Task: estimate the harmonic transition-state theory on RPBE//rev-vdW-DF2 result for the reaction SiH3OC(CH3)(CHC(CH3)(O))* → SiH2OC(CH3)(CHC(CH3)(O))* + H* on Ru/Si-terminated CsCl-type RuSi(110) (remark: a lower, chelated state may have been missed; it probably has a faster way to split).
Answer: log10 of the forward rate constant in s⁻¹ at 200 °C 11.0, log10 of the forward rate constant in s⁻¹ at 300 °C 11.5 and log10 of the forward rate constant in s⁻¹ at 400 °C 11.9